Within HSE06, the rubidium zinc phosphide RbZnP (P-6m2) is found to have a calculated smallest direct gap of 1.425 eV.